| formula | symmetry | case | theory | volume [Å³ per atom] |
|---|---|---|---|---|
| Ge5Si3 | R3m | +0.75% [0001] uniaxial strain | Tersoff (force field) | 21.7 |